DFT results

r2SCAN gives an O vacancy plus added NH near the interface between amorphous HfO2 and the amorphous SiO2 beneath it (distance from interface 1 into the amorphous HfO2: 0.3 Å) (remark: one site in one model; this method missed its lab check) a N-H bond length (charge state 0) of 1.017 Å, a harmonic N-H stretch wavenumber (charge state 0) of 3467 cm-1, an anharmonic N-H stretch wavenumber (charge state 0) of 3305 cm-1, a harmonic N-D stretch wavenumber (charge state 0) of 2533 cm-1 and an anharmonic N-D stretch wavenumber (charge state 0) of 2447 cm-1. r2SCAN predicts that an N vacancy with added 2 H near the interface of Si3N4 on the polar faces of GaN (1.5 Å into the amorphous Si3N4 from interface 1, the Ga face, (0001), of GaN against Si3N4) (remark: one site in one model; this method missed its lab check) has a N-H bond length (charge state +1) of 1.033 Å, a harmonic N-H stretch wavenumber (charge state +1) of 3213 cm-1, an anharmonic N-H stretch wavenumber (charge state +1) of 3006 cm-1, a harmonic N-D stretch wavenumber (charge state +1) of 2348 cm-1 and an anharmonic N-D stretch wavenumber (charge state +1) of 2238 cm-1.